V6Mo (R-3), -1.5% equibiaxial strain in (0001) by r2SCAN -> calculated band gap 0.00 eV
MnCo (Pm-3m), +1.2% equibiaxial strain in (110) by HSE06 -> calculated band gap 0.00 eV
ordered Ga0.2Al0.8N (R3m) by HSE06 -> calculated band gap 4.14 eV
ZnCdO4 (P21/c) by r2SCAN -> calculated band gap 2.42 eV
ZnCdGeSe4 (I-4) by PBEsol -> calculated band gap 1.40 eV
Cd5STeSe3 (P1) by r2SCAN -> calculated band gap 1.09 eV
Cu3In (Pm-3m), in the unit cell of Cu3Al by HSE06 -> calculated band gap 0.00 eV
LaPtZn2 (R3m) by HSE06 -> calculated band gap 0.00 eV
KSrP (R-3m) by MS2 -> calculated band gap 0.93 eV
CsRbCaI4 (I4mm) by r2SCANh -> calculated band gap 4.83 eV
Ge4MgSSe4 (R3m) by PBEsol -> calculated band gap 0.40 eV
hexagonal BN by HSE06 -> calculated band gap 5.54 eV; vs experimental value: band gap = 5.9 eV (hexagonal)